Computed values

crystal	space group	case	experimental value	method	remark	result
WMoS2Se2	P-6m2, hexagonal	neutral Se-on-Mo antisite defect (Se_Mo), 24-atom cell, μ_i = μ_i(pure element)	-	LDA	doubtful: it includes the strain energy of another functional's geometry	formation energy 5.3 eV
HfZrNbN3	C2, monoclinic	-	-	PBEsol	-	density of states within about 0.4 eV of the Fermi level 0.339 states/eV per atom
MgZnO2	P3m1, trigonal	neutral missing O atom (v_O) (site 5 of 6), 36 atoms per supercell	Mg0.5Zn0.5O (alloy): band gap = 4.5 eV (film, metastable solid solution)	HSE06@PBE	-	theoretical widest gap near the Fermi level 1.929 eV; theoretical gap between filled and empty levels 1.929 eV
W2MoS4Se2	Cm, monoclinic	two-dimensional crystal, 1-layer-thick film	-	MACE-MPA-0+D3(BJ) (machine-learned potential)	-	formation energy -0.7 eV per atom
Bi3SbSe2Te4	-	neutral Te-on-Bi antisite defect (Te_Bi) (site 2 of 3) in a sheet, 20 atoms per supercell	-	PBE+D3(BJ)	doubtful	net spin moment of the cell 0.427 μB; largest spin moment on one atom 0.131 μB
MoC	F-43m	-	MoC (phase not stated): formation enthalpy = -28.5 kJ/mol (298.15 K)	PBEsol	-	formation energy 0.5 eV per atom
RhCo(11-20) surface	P-6m2, hexagonal	7.9 Å thick film	-	LDA	doubtful: it includes the strain energy of another functional's geometry	surface energy 2.9 J/m²
SnGeSb4Te8	Cm, monoclinic	two-dimensional crystal, 1-layer-thick film	-	PBEsol	doubtful	ionization potential 4.4 eV
HfSn3Te6S2	-	two-dimensional crystal	-	r²SCAN	doubtful	work function 5.5 eV
TiCrC2	R-3m	(11-20) surface, 7.3 Å film	-	RPBE	doubtful	theoretical band gap 0.0 eV
PtNiSi2(010) surface	Pmc21, orthorhombic	11.6 Å thick film	-	PBEsol	-	surface energy 2.3 J/m²
In2GaAlSb4	P3m1, trigonal	-	-	PBEsol	-	formation energy -0.1 eV per atom